Task: estimate the r²SCAN+U result for Cu3Al2(SeO3)6 (P21/c).
Answer: average Cu Bader charge 1.28 e, average Al Bader charge 2.60 e, average Se Bader charge 2.12 e and average O Bader charge -1.21 e

Q: What does DFT-r2SCAN give for YZnGa2 (Cmcm, orthorhombic)?
A: The electron occupation of the 4d subshell per yttrium atom is 2.3, the occupied Y 4d band center relative to the Fermi level is -2.52 eV, the electron occupation of the 3d subshell per zinc atom is 9.9, the occupied Zn 3d band center relative to the Fermi level is -7.80 eV, the electron occupation of the 4s subshell per gallium atom is 1.2 and the occupied Ga 4s band center relative to the Fermi level is -6.77 eV.

Task: estimate the DFT-r2SCAN result for YPt2O4 (I41/a, tetragonal).
Answer: unscreened free-carrier plasma energy ħω_p 3.61 eV, lowest bare plasma energy over all polarisations 0.29 eV, position of the lowest plasmon resonance 2.00 eV, width of the transparent window on the high-energy side of the plasmon 0.00 eV, solar absorptance of an opaque sample 60 % and daylight transmission at 10 nm thickness 86 %

Task: estimate the DFT-r2SCAN result for platinum(II) sulfate (C2/c, monoclinic).
Answer: energy above the convex hull 25 meV/atom, atomization energy per atom 4.29 eV per atom, volumetric mass density 5.64 g cm⁻³ and formation energy with SOC -0.956 eV per atom

Task: estimate the r²SCAN+U result for ZnMnTi(PO4)3 (Cc, monoclinic).
Answer: G-modulus 36.3 GPa, Young's modulus 100 GPa, Poisson's ratio ν 0.38, volumetric mass density 3.47 g cm⁻³, bulk modulus −V(∂P/∂V) 135 GPa and universal elastic anisotropy (AU) 2.5

Task: estimate the r²SCAN+U result for CaVF4 (C2/c, monoclinic).
Answer: electron m* at 4° relative to the c axis 0.67 m₀, electron effective mass along b 0.69 m₀ and electron effective mass at 4° from the normal to the bc plane 0.78 m₀

Task: estimate the DFT-r2SCAN result for Mg2NbN3 (C2/c).
Answer: incompressibility 155 GPa

Task: estimate the r²SCAN+rVV10 result for Ag2SnSe2S (Cmc21).
Answer: mean atoms-in-molecules (AIM) basin volume for Ag 23.0 Å^3, mean atoms-in-molecules (AIM) basin volume for Sn 20.5 Å^3, mean atoms-in-molecules (AIM) basin volume for Se 31.1 Å^3 and mean atoms-in-molecules (AIM) basin volume for S 27.4 Å^3

Task: estimate the DFT-r2SCAN result for Th2Fe2Si2C (C2/m, monoclinic).
Answer: volume 17.3 A^3/atom

Q: What does DFT-r2SCAN give for Yb2AlSi2 (P4/mbm, tetragonal)?
A: The density of states at the Fermi level is 0.92 per eV per atom.

Q: What does DFT-r2SCAN give for Ti2NiAl (I4/mmm)?
A: The net magnetic moment μ is 0.00 μ_B/atom.

Task: estimate the r²SCAN+rVV10 result for Rb3KIn2Br6 (C2/m).
Answer: electron density-of-states effective mass 0.61 m₀, effective conduction band density of states (300 K) 1.2e+19 cm^-3, energy separation to the next conduction band 0.35 eV, effective mass of holes 7.2 m₀, valence-band density-of-states effective mass 14 m₀ and NV (300 K) 1.3e+21 cm^-3